Computed values

LaPtGa in P6<sub>3</sub>/mmc, #194 by PBEsol+SOC → D(E) averaged from about 0.2 eV below to about 0.2 eV above E<sub>F</sub> 0.717 states/eV per atom
Sc2O in P-3m1 by rMS-RPBEl → D(E) averaged from about 0.2 eV below to about 0.2 eV above E<sub>F</sub> 0.956 states/eV per atom, mean Fermi speed 2.604 10⁵ m/s
Ti<sub>2</sub>V in Cmcm, #63 by OFR2 → D(E) averaged from about 0.2 eV below to about 0.2 eV above E<sub>F</sub> 1.308 states/eV per atom
V<sub>2</sub>CGe MAX phase by WC → D(E) averaged from about 0.2 eV below to about 0.2 eV above E<sub>F</sub> 0.671 states/eV per atom